Calculated properties

Al₂O₃(0001) (α phase, clean surface), surface O atom (bonded to 2 Al, and to Si of the adsorbate; 0.2 Å above the adsorbate-free surface's top heavy atom) beside intact adsorbed SiH2I2, coverage 0.73 per nm² | r2SCAN+rVV10 (remark: at best metastable, as a reacted form is lower) | d_min(O–Al) 1.82 angstrom | length of the longest oxygen–aluminum bond 1.95 angstrom | r(O_surf–Si_ads) 1.69 angstrom